Calculated properties

At the LC-ωPBE-D3(BJ)/SMD//B3LYP-D4 level, the reaction of the F⁻ anion with the silicon nitride model compound SiF₃-N(SiH₃)₂ to break the Si–N bond under aqueous conditions (6 further explicit waters, etchant at 1 mol/L, an alternative to the lowest path found, associative path) (remark: this method missed its lab check; rough, as a constrained structure stands in for a saddle; ωB97M-V's Si-N barriers are far below those from measured etch rates) shows a Gibbs energy barrier at 25 °C (largest rise from the reactants or any minimum reached first) of 43.4 kJ/mol.
At the PBE0-D3(BJ)/SMD//B3LYP-D4 level, the aqueous reaction of H₃PO₄ with Si(NH₂)₂(OH)–NHSiH₃ (a molecular model of silicon nitride) to cleave the Si–N linkage (3 further explicit waters, etchant at 1 mol/L, associative path) (remark: this method missed its lab check; probably overstates the barrier, as another protonated group would leave first; ωB97M-V's Si-N barriers are far below those from measured etch rates) shows a Gibbs energy barrier at 25 °C (largest rise from the reactants or any minimum reached first) of 52.6 kJ/mol and a log10 of the Eyring rate per bond in s⁻¹ (25 °C, 1 mol/L of etchant) of 3.6.
According to ωB97M-V/SMD//B3LYP-D4, the reaction in water of the H₂F₃⁻ anion with the silicon nitride model compound Si(NH₂)₂(OH)-NH₂ to break the Si–N bond (3 further explicit waters, etchant at 1 mol/L, an alternative to the lowest path found, associative path) (remark: this method missed its lab check; ωB97M-V's Si-N barriers are far below those from measured etch rates) has a Gibbs energy barrier at 25 °C (largest rise from the reactants or any minimum reached first) of 33.5 kJ/mol.
At the ωB97M-V/C-PCM//B3LYP-D4 level, cleavage of the B–N bond between B(NH₂)₂ and NHB(NH₂)₂ by HF and H₃O⁺ (aq), cluster model of BN (3 further explicit waters, etchant at 1 mol/L, its parts already together, associative path) (remark: this method missed its lab check; probably overstates the barrier, as another protonated group would leave first) shows a Gibbs energy barrier at 25 °C (largest rise from the reactants or any minimum reached first) of 77.4 kJ/mol and a log10 of the Eyring rate per bond in s⁻¹ (25 °C, 1 mol/L of preassociated etchant) of -0.8.
At the ωB97M-V/C-PCM//B3LYP-D4 level, the aqueous cleavage of the Si-H bond of SiH-H on an edge of a ten-atom cage cut from silicon and capped with H, as on a (100) face (a cluster model of silicon) by acid hydrolysis with H3O⁺ (3 further explicit waters, etchant at 1 mol/L, direct path with no adduct) (remark: this method missed its lab check; probably too high, as the hydronium must stay beside the bond) shows a Gibbs energy barrier at 25 °C (largest rise from the reactants or any minimum reached first) of 140.6 kJ/mol and a log10 of the Eyring rate per bond in s⁻¹ (25 °C, 1 mol/L of etchant) of -11.8.
At the r2SCAN-D4/SMD//B3LYP-D4 level, the aqueous cleavage of the Si-C bond of SiF3-C6H5 (a cluster model of a low-k film, as made or after a plasma) by acid hydrolysis with H3O⁺ (3 further explicit waters, etchant at 1 mol/L, associative path) (remark: this method missed its lab check; probably too high, as the hydronium must stay beside the bond) shows a Gibbs energy barrier at 25 °C (largest rise from the reactants or any minimum reached first) of 125.7 kJ/mol and a log10 of the Eyring rate per bond in s⁻¹ (25 °C, 1 mol/L of etchant) of -9.2.
At the PBE0-D3(BJ)/SMD//B3LYP-D4 level, aqueous-phase scission of the titanium–oxygen bond in Ti(OH)₃-OTi(OH)₃ (a molecular model for TiO₂) by HF (no further explicit waters, etchant at 1 mol/L, a path on which the metal first binds the new group) (remark: this method missed its lab check; the metal has fewer neighbors than in many solids, so may react far more easily than its film; the metal may hold too few waters; ωB97M-V's barriers on metals are below measured ones; forms with a further bridge, which can be much lower, were left out) shows a Gibbs energy barrier at 25 °C (largest rise from the reactants or any minimum reached first) of 60.8 kJ/mol and a log10 of the Eyring rate per bond in s⁻¹ (25 °C, 1 mol/L of etchant) of 2.1.
According to ωB97M-V/C-PCM//B3LYP-D4, the aqueous reaction of HF with Si(OH)₃–NHSiH₃ (a molecular model of silicon nitride) to cleave the Si–N linkage (4 further explicit waters, etchant at 1 mol/L, associative path) (remark: this method missed its lab check; ωB97M-V's Si-N barriers are far below those from measured etch rates) has a Gibbs energy barrier at 25 °C (largest rise from the reactants or any minimum reached first) of 53.4 kJ/mol and a log10 of the Eyring rate per bond in s⁻¹ (25 °C, 1 mol/L of etchant) of 3.4.
At the PBE0-D3(BJ)/SMD//B3LYP-D4 level, the aqueous cleavage of the Ge-Si bond of Ge(SiH3)(OH)F-SiH3 (a cluster model of SiGe) by water (3 further explicit waters, in pure water, associative path) (remark: this method missed its lab check; ωB97M-V's barriers for Ge and SiGe are far above those from measured etch rates) shows a Gibbs energy barrier at 25 °C (largest rise from the reactants or any minimum reached first) of 150.5 kJ/mol and a log10 of the Eyring rate per bond in s⁻¹ (25 °C, in pure water) of -13.6.
According to PBE0-D3(BJ)/SMD//B3LYP-D4, the aqueous cleavage of the Si-N bond of Si(NH2)2-NH in the ring Si(NH2)2NH(SiH2NH)3 (a cluster model of silicon nitride) by acid hydrolysis with H3O⁺ (3 further explicit waters, etchant at 1 mol/L, associative path) (remark: this method missed its lab check; probably overstates the barrier, as another protonated group would leave first; ωB97M-V's Si-N barriers are far below those from measured etch rates) has a Gibbs energy barrier at 25 °C (largest rise from the reactants or any minimum reached first, even off the path) of 67.2 kJ/mol and a log10 of the Eyring rate per bond in s⁻¹ (25 °C, 1 mol/L of etchant) of 1.0.
At the ωB97M-V/C-PCM//B3LYP-D4 level, Ga–O bond cleavage in GaCl₂(H₂O)-OGa(OH)₂(H₂O) (a cluster model of Ga₂O₃) by HF₂⁻ in aqueous solution (3 further explicit waters, etchant at 1 mol/L, an alternative to the lowest path found, a path on which the metal first binds the new group) (remark: this method missed its lab check; the metal has fewer neighbors than in many solids, so may react far more easily than its film; the metal may hold too few waters; ωB97M-V's barriers on metals are below measured ones; forms with a further bridge, which can be much lower, were left out) shows a Gibbs energy barrier at 25 °C (largest rise from the reactants or any minimum reached first) of 48.8 kJ/mol.
At the DLPNO-CCSD(T)/CBS//B3LYP-D4 plus ωB97M-V/SMD solvation level, Si–Ge oxidation by HO₂⁻(aq) in SiGe modeled as the SiH₂F-GeH₃ cluster (3 further explicit waters, etchant at 1 mol/L, multistep oxidation) (remark: this method missed its lab check; ωB97M-V's barriers for Ge and SiGe are far above those from measured etch rates) shows a Gibbs energy barrier at 25 °C (largest rise from the reactants or any minimum reached first) of 17.3 kJ/mol and a log10 of the Eyring rate per bond in s⁻¹ (25 °C, 1 mol/L of etchant) of 9.8.
According to PBE0-D3(BJ)/SMD//B3LYP-D4, Si–Ge bond cleavage in Si(GeH₃)(OH)₂-GeH₃ (a cluster model of SiGe) by HF₂⁻ in aqueous solution (6 further explicit waters, etchant at 1 mol/L, associative path) (remark: this method missed its lab check; ωB97M-V's barriers for Ge and SiGe are far above those from measured etch rates) has a Gibbs energy barrier at 25 °C (largest rise from the reactants or any minimum reached first) of 49.7 kJ/mol and a log10 of the Eyring rate per bond in s⁻¹ (25 °C, 1 mol/L of etchant) of 4.1.
At the r2SCAN-D4/SMD//B3LYP-D4 level, the aqueous cleavage of the Si-O bond of Si(OSiH3)(OH)2-OSiH3 (a cluster model of SiO2) by OH⁻ (no further explicit waters, etchant at 1 mol/L, associative path) (remark: this method missed its lab check; with so few waters the barrier may be far off) shows a Gibbs energy barrier at 25 °C (largest rise from the reactants or any minimum reached first) of 58.6 kJ/mol and a log10 of the Eyring rate per bond in s⁻¹ (25 °C, 1 mol/L of etchant) of 2.5.
According to LC-ωPBE-D3(BJ)/SMD//B3LYP-D4, the oxidative attack of Br₂ on the In–P bond of the In(OH)₂(H₂O)–PH₂ cluster model of InP in water (3 further explicit waters, etchant at 1 mol/L, multistep oxidation) (remark: this method missed its lab check; rough, as its top isn't a saddle; the metal has fewer neighbors than in many solids, so may react far more easily than its film; the metal may hold too few waters; ωB97M-V's barriers on metals are below measured ones) has a Gibbs energy barrier at 25 °C (largest rise from the reactants or any minimum reached first) of 10.6 kJ/mol and a log10 of the Eyring rate per bond in s⁻¹ (25 °C, 1 mol/L of etchant) of 10.9.
At the PBE0-D3(BJ)/SMD//B3LYP-D4 level, the aqueous cleavage of the Si-Si bond of Si(SiH3)F2-SiH3 (a cluster model of silicon) by F⁻ (2 further explicit waters, etchant at 1 mol/L, associative path) (remark: this method missed its lab check) shows a Gibbs energy barrier at 25 °C (largest rise from the reactants or any minimum reached first) of 63.6 kJ/mol and a log10 of the Eyring rate per bond in s⁻¹ (25 °C, 1 mol/L of etchant) of 1.7.
At the LC-ωPBE-D3(BJ)/SMD//B3LYP-D4 level, aqueous-phase scission of the silicon–oxygen bond in Si(OSiH₃)(OH)₂-OSiH₃ (a molecular model for SiO₂) by H₃PO₄ (1 further explicit water, etchant at 1 mol/L, an alternative to the lowest path found, associative path) (remark: this method missed its lab check; a structure keeps a stray imaginary mode) shows a Gibbs energy barrier at 25 °C (largest rise from the reactants or any minimum reached first) of 79.8 kJ/mol.
At the LC-ωPBE-D3(BJ)/SMD//B3LYP-D4 level, the aqueous cleavage of the Si-O bond of Si(OH)3-OC2H5 (a cluster model of deposited SiO2) by water (helped by H3PO4) (3 further explicit waters, etchant at 1 mol/L, an alternative to the lowest path found, associative path) (remark: this method missed its lab check) shows a Gibbs energy barrier at 25 °C (largest rise from the reactants or any minimum reached first) of 69.6 kJ/mol.
According to PBE0-D3(BJ)/SMD//B3LYP-D4, the oxidation reaction between H₂SO₅(aq) and the silicon-carbon bond of Si(OSiH₃)₂(OH)-CH₃ (cluster representation of a low-permittivity organosilicate) (3 further explicit waters, etchant at 1 mol/L, its parts already together, multistep oxidation) (remark: this method missed its lab check; B3LYP-D4 and ωB97M-V disagree, so the saddle may be misplaced) has a Gibbs energy barrier at 25 °C (largest rise from the reactants or any minimum reached first) of 147.7 kJ/mol and a log10 of the Eyring rate per bond in s⁻¹ (25 °C, 1 mol/L of preassociated etchant) of -13.1.
According to ωB97M-V/SMD//B3LYP-D4, the aqueous cleavage of the Zr-O bond of Zr(OH)3-OZr(OH)3 (a cluster model of ZrO2) by water (2 further explicit waters, in pure water, hydrolysis) (remark: this method missed its lab check; rough, as its top isn't a saddle; the metal has fewer neighbors than in many solids, so may react far more easily than its film; the metal may hold too few waters; ωB97M-V's barriers on metals are below measured ones; forms with a further bridge, which can be much lower, were left out) has a Gibbs energy barrier at 25 °C (largest rise from the reactants or any minimum reached first) of 50.7 kJ/mol and a log10 of the Eyring rate per bond in s⁻¹ (25 °C, in pure water) of 3.9.
According to ωB97M-V/SMD//B3LYP-D4, the reaction in water of the H₂PO₄⁻ anion with the silicon nitride model compound Si(NHSiH₃)(NH₂)₂-NHSiH₃ to break the Si–N bond (3 further explicit waters, etchant at 1 mol/L, associative path) (remark: this method missed its lab check; ωB97M-V's Si-N barriers are far below those from measured etch rates) has a Gibbs energy barrier at 25 °C (largest rise from the reactants or any minimum reached first) of 32.6 kJ/mol, a log10 of the Eyring rate per bond in s⁻¹ (25 °C, 1 mol/L of etchant) of 7.1 and a log10 of the second-order Eyring rate constant per bond in L mol⁻¹ s⁻¹ (25 °C, dilute limit) of 7.1.
At the ωB97M-V/SMD//B3LYP-D4 level, In–As bond cleavage in In(OH)₂(H₂O)-AsH₂ (a cluster model of InAs) by OH⁻ in aqueous solution (2 further explicit waters, etchant at 1 mol/L, an alternative to the lowest path found, hydrolysis) (remark: this method missed its lab check; a structure keeps a stray imaginary mode; the vibrations don't confirm a saddle; the metal has fewer neighbors than in many solids, so may react far more easily than its film; the metal may hold too few waters; ωB97M-V's barriers on metals are below measured ones) shows a Gibbs energy barrier at 25 °C (largest rise from the reactants or any minimum reached first) of 132.5 kJ/mol.
According to LC-ωPBE-D3(BJ)/SMD//B3LYP-D4, the aqueous cleavage of the Si-N bond of Si(NH2)3-NH2 (a cluster model of silicon nitride) by water (4 further explicit waters, in pure water, an alternative to the lowest path found, associative path) (remark: this method missed its lab check; ωB97M-V's Si-N barriers are far below those from measured etch rates) has a Gibbs energy barrier at 25 °C (largest rise from the reactants or any minimum reached first) of 76.0 kJ/mol.
According to ωB97M-V/SMD//B3LYP-D4, Ge–Si bond cleavage in GeH₂(SiH₃)-SiH₃ (a cluster model of SiGe) by HF₂⁻ in aqueous solution (2 further explicit waters, etchant at 1 mol/L, direct path with no adduct) (remark: this method missed its lab check; ωB97M-V's barriers for Ge and SiGe are far above those from measured etch rates) has a Gibbs energy barrier at 25 °C (largest rise from the reactants or any minimum reached first) of 155.5 kJ/mol, a log10 of the Eyring rate per bond in s⁻¹ (25 °C, 1 mol/L of etchant) of -14.4 and a log10 of the second-order Eyring rate constant per bond in L mol⁻¹ s⁻¹ (25 °C, dilute limit) of -14.4.
At the LC-ωPBE-D3(BJ)/SMD//B3LYP-D4 level, H₃O⁺-assisted hydrolysis of Si(CH₃)(OH)₂–OH (a cluster mimicking low-k organosilica) at the Si–O bond in water (3 further explicit waters, etchant at 1 mol/L, associative path) (remark: this method missed its lab check; probably too high, as the hydronium must stay beside the bond) shows a Gibbs energy barrier at 25 °C (largest rise from the reactants or any minimum reached first) of 82.4 kJ/mol and a log10 of the Eyring rate per bond in s⁻¹ (25 °C, 1 mol/L of etchant) of -1.6.
According to PBE0-D3(BJ)/SMD//B3LYP-D4, Ge–O bond cleavage in Ge(OH)₃-OSiH₃ (a cluster model of SiGe oxide) by H₃PO₄ in aqueous solution (4 further explicit waters, etchant at 1 mol/L, associative path) (remark: this method missed its lab check) has a Gibbs energy barrier at 25 °C (largest rise from the reactants or any minimum reached first) of 45.6 kJ/mol and a log10 of the Eyring rate per bond in s⁻¹ (25 °C, 1 mol/L of etchant) of 4.8.
According to PBE0-D3(BJ)/SMD//B3LYP-D4, HF₂⁻-mediated Zr–O bond breaking with NH₄⁺ participation in the ZrO₂ model compound Zr(OH)₃-OZr(OH)₃ in water (3 further explicit waters, etchant at 1 mol/L, its parts already together, an alternative to the lowest path found, a path on which the metal first binds the new group) (remark: this method missed its lab check; the metal has fewer neighbors than in many solids, so may react far more easily than its film; the metal may hold too few waters; ωB97M-V's barriers on metals are below measured ones; forms with a further bridge, which can be much lower, were left out) has a Gibbs energy barrier at 25 °C (largest rise from the reactants or any minimum reached first) of 40.6 kJ/mol.
According to ωB97M-V/C-PCM//B3LYP-D4, the aqueous cleavage of the Y-O bond of Y(OH)2(H2O)-OY(OH)2(H2O) (a cluster model of Y2O3) by water (3 further explicit waters, in pure water, hydrolysis) (remark: this method missed its lab check; the metal has fewer neighbors than in many solids, so may react far more easily than its film; the metal may hold too few waters; ωB97M-V's barriers on metals are below measured ones; forms with a further bridge, which can be much lower, were left out) has a Gibbs energy barrier at 25 °C (largest rise from the reactants or any minimum reached first) of 50.1 kJ/mol and a log10 of the Eyring rate per bond in s⁻¹ (25 °C, in pure water) of 4.0.
At the LC-ωPBE-D3(BJ)/SMD//B3LYP-D4 level, the aqueous oxidation of the Ge-Ge bond of GeH-Ge at a corner of a ten-atom cage cut from germanium and capped with H, as on a (111) face (a cluster model of germanium) by H2O2 (3 further explicit waters, etchant at 1 mol/L, one-step oxidation) (remark: this method missed its lab check; B3LYP-D4 and ωB97M-V disagree, so the saddle may be misplaced; ωB97M-V's barriers for Ge and SiGe are far above those from measured etch rates) shows a Gibbs energy barrier at 25 °C (largest rise from the reactants or any minimum reached first) of 207.0 kJ/mol and a log10 of the Eyring rate per bond in s⁻¹ (25 °C, 1 mol/L of etchant) of -23.5.
At the LC-ωPBE-D3(BJ)/SMD//B3LYP-D4 level, Si(OSiH₃)(OH)₂–OSiH₃ + H₃O⁺(aq) (Si–O acid hydrolysis, SiO₂ cluster model) (2 further explicit waters, etchant at 1 mol/L, associative path) (remark: this method missed its lab check; probably too high, as the hydronium must stay beside the bond) shows a Gibbs energy barrier at 25 °C (largest rise from the reactants or any minimum reached first) of 85.8 kJ/mol and a log10 of the Eyring rate per bond in s⁻¹ (25 °C, 1 mol/L of etchant) of -2.2.
At the ωB97M-V/SMD//B3LYP-D4 level, the aqueous cleavage of the Si-O bond of Si(OH)3-OGa(OH)2(H2O) (a cluster model of a silicate of Ga) by F⁻ (3 further explicit waters, etchant at 1 mol/L, an alternative to the lowest path found, associative path) (remark: this method missed its lab check; the metal has fewer neighbors than in many solids, so may react far more easily than its film; the metal may hold too few waters; forms with a further bridge, which can be much lower, were left out) shows a Gibbs energy barrier at 25 °C (largest rise from the reactants or any minimum reached first) of 63.8 kJ/mol.
At the LC-ωPBE-D3(BJ)/SMD//B3LYP-D4 level, HF₂⁻-mediated Ti–O bond cleavage in the Ti(OSiH₃)₂(OH)-OSiH₃ cluster model of titanium silicate in aqueous solution (3 further explicit waters, etchant at 1 mol/L, a path on which the metal first binds the new group) (remark: this method missed its lab check; rough, as its top isn't a saddle; the metal has fewer neighbors than in many solids, so may react far more easily than its film; the metal may hold too few waters; ωB97M-V's barriers on metals are below measured ones; forms with a further bridge, which can be much lower, were left out) shows a Gibbs energy barrier at 25 °C (largest rise from the reactants or any minimum reached first) of 38.9 kJ/mol and a log10 of the Eyring rate per bond in s⁻¹ (25 °C, 1 mol/L of etchant) of 6.0.